{"compound": "clean AlN(10-10) slab", "system": "F atom (bonded to C; F-C 1.34 Å; one of 6 alike) of intact adsorbed octafluorocyclobutane, surface coverage 1.08 nm⁻²", "method": "r2SCAN on r2SCAN+rVV10 geometries", "ground-state Bader charge of F [e]": -0.65, "spread of the F 1s initial-state shifts across like atoms (highest minus lowest) [eV]": 0.18}
{"compound": "pristine α-Al2O3(0001)", "system": "F atom (bonded to C, and to Al of the surface) of intact adsorbed CH3F, surface coverage 0.73 nm⁻²", "method": "r2SCAN on r2SCAN+rVV10 geometries", "remark": "less sure, as electrons probably drifted into a level that the hole pulls down", "QTAIM charge of F in the presence of the core hole, including the hole's charge [e]": 0.01, "Bader electrons gained by the adsorbate upon core-hole creation (overestimates the charge transfer)": 0.13}
{"compound": "surface-fluorinated (-111)-oriented monoclinic HfO2 (fluorine areal density 18.3 nm⁻²)", "system": "surface F atom (bonded to Hf, and to Al of the adsorbate; 0.5 Å below the adsorbate-free surface's top heavy atom) beside intact adsorbed AlMe2Cl, surface coverage 0.76 nm⁻²", "method": "r2SCAN on r2SCAN+rVV10 geometries", "remark": "the surface is metastable, as it has a lower form; a bond of the surface opens", "ground-state Bader charge of F [e]": -0.81, "QTAIM charge of F in the presence of the core hole, including the hole's charge [e]": -0.05}
{"compound": "CaF2 (calcium difluoride)", "space_group": "No. 225", "system": "Y–Na complex (Y_{Ca}–Na_{Ca}), q = 0", "method": "r²SCAN", "⟨q_Bader⟩ over 2 F atoms at 1.4 Å from the defect centre [e]": -0.83, "⟨q_Bader⟩ over 8 F atoms at 3.0 Å from the defect centre [e]": -0.84, "⟨q_Bader⟩ over 4 F atoms at 4.1 Å from the defect centre [e]": -0.84}
{"compound": "TiTaN2", "space_group": "No. 141", "system": "V_N–F complex, F with 3 Ta + 3 Ti + 12 N neighbours", "method": "r²SCAN", "remark": "the real crystal is probably full of vacancies, unlike this ideal one", "Bader charge on F [e]": -0.90, "F Bader volume [Å^3]": 10.3}
{"compound": "bare C54-TiSi2(001)", "system": "F atom (bonded to Si, and to Ti of the surface) of intact adsorbed SiF2, coverage 0.64 per nm²", "method": "r2SCAN on r2SCAN+rVV10 geometries", "remark": "the thin slab distorts; the surface is metastable, as it has a lower form; a bond of the surface opens", "ground-state Bader charge of F [e]": -0.86, "QTAIM charge of F in the presence of the core hole, including the hole's charge [e]": -0.11, "Bader electrons gained by the adsorbate upon core-hole creation (overestimates the charge transfer)": 0.85}
{"compound": "NbC (columbium carbide)", "space_group": "No. 225", "system": "V_Nb–F complex, F with 5 Nb and 7 C neighbors, host C shifted to off-lattice positions", "method": "r²SCAN", "Bader charge on F [e]": -0.86, "F Bader volume [Å^3]": 10.6}
{"compound": "zinc-blende cadmium(II) telluride", "system": "vacancy–F complex (V_{Cd}–F_{Te}), charge +1, atom: F with 2 Cd at 2.20 Å, part of the defect", "method": "r²SCAN", "ground-state Bader charge of F [e]": -0.78}
{"compound": "clean GaAs(110) slab", "system": "F atom (bonded to Ga of the surface; one of 2 alike) of reacted SF6 (split into F3S (with no bond to the surface) and 3 × F (on Ga)), surface coverage 0.74 nm⁻²", "method": "r2SCAN on r2SCAN+rVV10 geometries", "remark": "other products may be lower", "ground-state Bader charge of F [e]": -0.71, "QTAIM charge of F in the presence of the core hole, including the hole's charge [e]": -0.03, "Bader electrons gained by the adsorbate upon core-hole creation (overestimates the charge transfer)": 0.23, "spread of the F 1s initial-state shifts across like atoms (highest minus lowest) [eV]": 0.06}
{"compound": "Ge(100)-p(2×2) (clean, buckled dimers)", "system": "F atom (bonded to C; F-C 1.34 Å; one of 2 alike) of intact adsorbed hexafluorobutadiene, surface coverage 0.78 nm⁻²", "method": "r2SCAN on r2SCAN+rVV10 geometries", "ground-state Bader charge of F [e]": -0.66, "QTAIM charge of F in the presence of the core hole, including the hole's charge [e]": 0.05, "Bader electrons gained by the adsorbate upon core-hole creation (overestimates the charge transfer)": 0.28}
{"compound": "orthorhombic Hf0.5Zr0.5O2 between TiN(111) electrodes with 5.6 more O per nm²", "system": "added F atom (bonded to 6 Ti at 2.19 to 2.45 Å; 1.0 Å into the electrode from the electrode's outer plane that the polarization points towards) at F on N's site (1.0 Å into the electrode from the electrode's outer plane that the polarization points towards) in a stack", "method": "r²SCAN", "remark": "one small model of the interface; the oxide has a head-to-head domain wall", "ground-state Bader charge of F [e]": -0.90}
{"compound": "hexagonal La2O3", "space_group": "P-3m1", "system": "F on O's site next to Sr on La's site, charge 0, on the O site with 6 La at 2.73 Å, atom: F with 5 La at 2.78 to 2.83 Å, 1 Sr at 2.80 Å and 6 O at 3.06 to 3.15 Å, part of the defect", "method": "r²SCAN", "ground-state Bader charge of F [e]": -0.86}